First-principles data

With r2SCAN+rVV10, we obtain for Ca4LaSe5 (#139) an unscreened free-electron (Drude) plasma energy of 2.40 eV, a minimum principal-axis bare plasma energy ħω_p,min of 0.73 eV, a lowest bulk plasmon energy of 1.19 eV, an interband transition threshold of 3.37 eV, an extent of the optically clear region above the plasmon energy of 2.18 eV and a fraction of incident sunlight absorbed by an opaque specimen of 75 %.
With r2SCAN, we obtain for PdCu2Au (#59) an unscreened free-electron (Drude) plasma energy of 6.79 eV, a minimum principal-axis bare plasma energy ħω_p,min of 6.29 eV, a LSPR quality factor −ε′/ε″ (λ = 633 nm) of 0.62, a fraction of incident sunlight absorbed by an opaque specimen of 31 %, a visible light transmittance of a 10 nm film of 30 % and a spectral width of the indefinite-permittivity range of 0.00 eV.
Calculations on PdPt4Au2 (Cmmm) with r2SCAN yield an unscreened free-electron (Drude) plasma energy of 5.69 eV, a minimum principal-axis bare plasma energy ħω_p,min of 4.37 eV, a LSPR quality factor −ε′/ε″ (λ = 633 nm) of 0.85, a fraction of incident sunlight absorbed by an opaque specimen of 25 %, a visible light transmittance of a 10 nm film of 21 % and a spectral width of the indefinite-permittivity range of 0.00 eV.
Calculations on CaCu3Zn2 (Cmcm) with r2SCAN yield an unscreened free-electron (Drude) plasma energy of 5.07 eV, a minimum principal-axis bare plasma energy ħω_p,min of 3.74 eV, a lowest bulk plasmon energy of 11.08 eV, a LSPR quality factor −ε′/ε″ (λ = 633 nm) of 1.1, a fraction of incident sunlight absorbed by an opaque specimen of 26 % and a visible light transmittance of a 10 nm film of 31 %.
With r2SCAN+rVV10, we obtain for CsNa2Te2 (#11) an unscreened free-electron (Drude) plasma energy of 2.08 eV, a minimum principal-axis bare plasma energy ħω_p,min of 0.02 eV, a lowest bulk plasmon energy of 1.44 eV, an interband transition threshold of 2.43 eV, an extent of the optically clear region above the plasmon energy of 0.99 eV and a fraction of incident sunlight absorbed by an opaque specimen of 77 %.
With r2SCAN+rVV10, we obtain for Y3AsTe2 (#71) an unscreened free-electron (Drude) plasma energy of 4.22 eV, a minimum principal-axis bare plasma energy ħω_p,min of 2.86 eV, a lowest bulk plasmon energy of 1.76 eV, an extent of the optically clear region above the plasmon energy of 0.00 eV, a fraction of incident sunlight absorbed by an opaque specimen of 58 % and a visible light transmittance of a 10 nm film of 67 %.
Calculations on Ni2Pd2Pt (Immm) with r2SCAN yield an unscreened free-electron (Drude) plasma energy of 5.57 eV, a minimum principal-axis bare plasma energy ħω_p,min of 4.62 eV, a LSPR quality factor −ε′/ε″ (λ = 633 nm) of 0.77, a fraction of incident sunlight absorbed by an opaque specimen of 27 %, a visible light transmittance of a 10 nm film of 21 % and a spectral width of the indefinite-permittivity range of 0.00 eV.
With r2SCAN, we obtain for Sc4PdCu2Al (#166) an unscreened free-electron (Drude) plasma energy of 3.96 eV, a minimum principal-axis bare plasma energy ħω_p,min of 3.26 eV, a lowest bulk plasmon energy of 13.10 eV, a LSPR quality factor −ε′/ε″ (λ = 633 nm) of 0.12, a fraction of incident sunlight absorbed by an opaque specimen of 43 % and a visible light transmittance of a 10 nm film of 37 %.
With r2SCAN, we obtain for LaMgAuGe2 (I-4m2) an unscreened free-electron (Drude) plasma energy of 3.59 eV, a minimum principal-axis bare plasma energy ħω_p,min of 3.09 eV, a lowest bulk plasmon energy of 13.86 eV, a fraction of incident sunlight absorbed by an opaque specimen of 48 %, a visible light transmittance of a 10 nm film of 23 % and a spectral width of the indefinite-permittivity range of 0.00 eV.
With r2SCAN, we obtain for LaNi2SbP (#129) an unscreened free-electron (Drude) plasma energy of 3.44 eV, a minimum principal-axis bare plasma energy ħω_p,min of 2.34 eV, a lowest bulk plasmon energy of 16.00 eV, a fraction of incident sunlight absorbed by an opaque specimen of 47 %, a visible light transmittance of a 10 nm film of 30 % and a spectral width of the indefinite-permittivity range of 0.00 eV.
With r2SCAN, we obtain for La2Ir4CuGa3 (P-4m2) an unscreened free-electron (Drude) plasma energy of 3.24 eV, a minimum principal-axis bare plasma energy ħω_p,min of 2.12 eV, a lowest bulk plasmon energy of 14.07 eV, a fraction of incident sunlight absorbed by an opaque specimen of 43 %, a visible light transmittance of a 10 nm film of 19 % and a spectral width of the indefinite-permittivity range of 0.00 eV.
Calculations on Mg3ZrIr4 (#123) with r2SCAN yield an unscreened free-electron (Drude) plasma energy of 6.25 eV, a minimum principal-axis bare plasma energy ħω_p,min of 6.13 eV, a lowest bulk plasmon energy of 15.84 eV, a LSPR quality factor −ε′/ε″ (λ = 633 nm) of 0.03, a fraction of incident sunlight absorbed by an opaque specimen of 38 % and a visible light transmittance of a 10 nm film of 21 %.